Computed values

compound  case  theory  remark  energy along the normal that the reflected Cl lacks to escape [eV]  lateral kinetic energy of the reflected Cl (as it skims along the surface) [eV]
bare Cu(111)  one impact of a neutral 25 eV Cl atom, incident along the normal, on a line that passes 0.71 Å from Cu at the top and 1.90 Å from Cu at the top, slab at 0 K  r2SCAN molecular dynamics  not checked against measurements; one trajectory, not a mean  0.22  2.96